Simulation summary

orthorhombic Al₂BN₃(010) (space group Cmc2₁, no. 36) | r²SCAN | γ_surf 2.0 J/m²
rhombohedral RbPb₂₆Se₂₆F (space group R3m, no. 160) | HSEsol | density 8.18 g/cc | energy relative to the most stable decomposition products 19 meV/atom
cubic TaNi₄Pb (space group F4̄3m, no. 216) | r²SCAN | formation enthalpy 0.0 eV per atom
monoclinic ordered Ga₀.₁₂₅Al₀.₈₇₅N (space group Cm, no. 8) | HSE06 | calculated band gap including spin-orbit coupling 5.24 eV | density 3.66 g/cc | energy relative to the most stable decomposition products 3 meV/atom
rhombohedral Ti₂₆Ta₃Nb₃N₃₂ (space group R32, no. 155) | r²SCAN | density 6.71 g/cc | energy relative to the most stable decomposition products 43 meV/atom | E_coh 6.76 eV per atom | D(EF) 0.42 per eV per atom
Bi2TiO5 (space group P21) | r²SCAN | density 8.19 g/cc | energy relative to the most stable decomposition products 59 meV/atom | E_coh 4.93 eV per atom
trigonal InCrNbO₇ (space group P3̄, no. 147) | r2SCAN+rVV10 | bulk modulus B 60 GPa
1T-SnSe₂(0001) | r2SCAN+rVV10 | γ_surf 0.1 J/m²